Simulation summary

Ba2ZnTeO6 (Fm-3m) / MACE-MPA-0 (machine-learned potential) / volume 14.2 Å³ per atom
Pd7Ga3 (C2/m), (010) surface plane, 6.2 Å film / vdW-DF (remark: doubtful: it includes the strain energy of another functional's geometry) / surface energy 1.19 J/m²
Co3Ru (Pm-3m) / WC (remark: doubtful: it includes the strain energy of another functional's geometry) / energy of mixing from Co and Ru in the Fm-3m structure 105.2 meV/atom
NbSiC2 (P63mc), Ta-on-Nb substitution (site 2 of 2), 8.33% Ta / DFT (PBEsol) / lattice constant a 3.195 Å / lattice constant c 22.02 Å / mean distance from the doped site to its 4 nearest neighbours 2.074 Å / change in volume per atom 0.019 %
Fe3MnPtNi (P4mm), (110) surface plane, 5.4 Å film / DFT (PBEsol) / mean distance to the nearest neighbour 2.476 Å / distance between the film's outermost nuclei 3.928 Å / shortest distance between two atoms 2.375 Å
ScGaAl2N4 (P3m1), Zn-on-Al substitution (site 1 of 2), 1 in 8 / DFT (PBEsol) / substitution energy 4.12 eV
Pb4SnSe5 (R-3m) / DFT (PBEsol) / lattice constant a 4.291 Å / lattice constant c 52.59 Å / density 7.973 g/cm³ / mean distance to the nearest neighbour 3.028 Å / shortest distance between two atoms 2.987 Å
W4Re3 (I4mm) / vdW-DF-cx / density of states within about 0.4 eV of the Fermi level 0.751 states/eV per atom
HfZr2CN2 (P3m1), neutral Zr vacancy (next to 6 N), 24-atom cell, from the pure elements / PET-MAD-S 1.6 (machine-learned potential) / defect formation energy 3.31 eV
Pb3SSeTe (P3m1) / DFT (PBE) (remark: doubtful) / hole mass (harmonic mean over directions) 0.104 m_e
tetragonal InTe (I4/mcm), (100) surface, 4.3 Å film / HSEsol / ionization potential 5.40 eV
Ni6GeSi (P4/mmm) / WC (remark: doubtful) / density of states within about 0.4 eV of the Fermi level 0.572 states/eV per atom
Al2CS (R-3m), (11-20) surface plane, 8.0 Å film / PBE+D4 / work function 4.83 eV
vanadium disulfide (P42/mnm), (100) surface plane, 8.5 Å film / DFT (PBE) / density of states within about 0.2 eV of the Fermi level 0.937 states/eV per atom
thallium(I) oxide (R-3m), free-standing 2D crystal, 2 layers / r²SCAN+rVV10 / mean distance to the nearest neighbour 2.523 Å / height between the outermost atoms 9.471 Å / mean spacing of the layers 6.435 Å
IrCo, (001) film, about 9 Å thick ({311} on the underlying cubic axes), with Ru for the outermost Ir / DFT (PBEsol) (remark: doubtful) / density of states within about 0.2 eV of the Fermi level 1.536 states/eV per atom